Calculated properties

TaBiAs2O10 in Pm, #6 by DFT (PBE) => average nearest-neighbor distance at the 2-coordinate As site 1.779 Å